DFT results

DFT-r2SCAN run on Sc₅Pt₄Ge₆ [Immm, No. 71] finished: energy of formation = -1.00 eV per atom
DFT-r2SCAN run on Ho₃Cu₄Ge₄ [Immm, No. 71] finished: resistivity at 300 K = 20.3 μΩ cm
r²SCAN, harmonic run on ordered Mg₀.₂Zn₀.₈O [C2/m, No. 12], element: O finished: lowest optical phonon at Γ (negative if imaginary) by r2SCAN = 127 cm⁻¹, highest phonon at Γ without the LO shift by r2SCAN = 530 cm⁻¹, lowest phonon among the waves that double the cell (negative if imaginary) by r2SCAN = 84 cm⁻¹, most imaginary phonon (negative, or 0 if there is none) by r2SCAN = 0 cm⁻¹, top of the phonon spectrum by r2SCAN = 591 cm⁻¹, mean phonon frequency by r2SCAN = 295 cm⁻¹
Meep, on r²SCAN run on CuSi [Immm, No. 71] finished: wire-grid extinction ratio at 365 nm = 25.1 dB, wire-grid transmittance at 365 nm = 65 %
DFT-r2SCAN run on CaPd₃Si₂ [C2/m, No. 12] finished: product of λ and the phonons' mean square energy in r2SCAN = 169 meV², logarithmic mean energy of the phonons that couple = 16.5 meV
HSE06+D3 run on Nd₂GeI₂ [P3̄m1, No. 164] finished: density = 6.07 g/cm³, energy above competing phases = -12 meV/atom
r²SCAN+rVV10 run on K₂TlGdI₆ [P2₁/c, No. 14] finished: energy of formation = -1.46 eV per atom
r²SCAN+U run on CaGa2O4 [Fd-3m] finished: computed band gap = 3.47 eV